First-principles data

formula, case, functional, remark, "Et − Ev (+1/0), In0.5Ga0.5As [eV]", "Et − Ev (+1/-1), In0.5Ga0.5As [eV]"
an As vacancy with added NH near the interface of Al2O3 on As-terminated In0.5Ga0.5As(001), "1.1 Å into the In0.5Ga0.5As from interface 1, the upper As-terminated (001) face of In0.5Ga0.5As against Al2O3", HISS, one site in one model; one charge is only metastable; includes a wider rearrangement of the stack; the same calculation in HSE06 missed its lab check, 1.53, 1.07